Simulation summary

We ran r²SCAN on HSE06 geometries on interstitial C (C_{i}) in monoclinic hafnium oxide (charge -1, spin 1/2, about C1 symmetry, nucleus: O with 3 Hf at 2.03 to 2.15 Å, 2.65 Å from the atom with the most spin) (remark: this charge is never the stable one; in a test radical the isotropic part was over 25% off the all-electron value) and found that its ¹⁷O Fermi contact term is -16.0 MHz and its ¹⁷O anisotropic HFCC A_aniso (A∥ = A_iso + 2A_aniso) is -6.20 MHz. When the C-Sn pair (C_{O}–Sn_{Si}) in alpha-quartz silica (P3221, No. 154) (charge +1, spin 1/2, about C1 symmetry, nucleus: O with 1 Si at 1.61 Å and 1 Sn at 1.97 Å, 2.83 Å from the atom with the most spin) is calculated with HSE06 (remark: this charge is never the stable one), the ¹⁷O Fermi contact term is -10.2 MHz, the ¹⁷O anisotropic HFCC A_aniso (A∥ = A_iso + 2A_aniso) is -0.58 MHz, the ¹⁷O quadrupole coupling constant is -3.64 MHz, the EFG asymmetry (Vxx − Vyy)/Vzz is 0.48, the Voronoi spin population of the atom is 0.009 electrons and the PAW-sphere s spin population of the atom is 0.001 electrons. We ran PBEsol on HSE06 geometries on an As-for-Al substitution (As_{Al}) in α-alumina (R-3c, No. 167) (charge +1, spin 1/2, about C3 symmetry, nucleus: O with 3 Al at 1.87 to 1.99 Å and 1 As at 1.93 Å, 1.93 Å from the atom with the most spin, mean of 3 alike) (remark: this charge is never the stable one) and found that its ¹⁷O Fermi contact term is -89.5 MHz, its ¹⁷O anisotropic HFCC A_aniso (A∥ = A_iso + 2A_aniso) is -22.0 MHz, its ¹⁷O quadrupole coupling constant is -4.04 MHz and its Voronoi spin population of the atom is 0.131 electrons.